{"compound": "α-germanium telluride", "space_group": "R3m, No. 160", "system": "Cl replacing Te (Cl_{Te}), growth conditions giving the lowest defect formation energy", "method": "r²SCAN+rVV10 with HSE06 band edges", "remark": "further charges may be stable", "formation energy (charge +1, Fermi level at VBM) [eV]": 0.75, "formation energy (charge 0, Fermi level at VBM) [eV]": 1.48}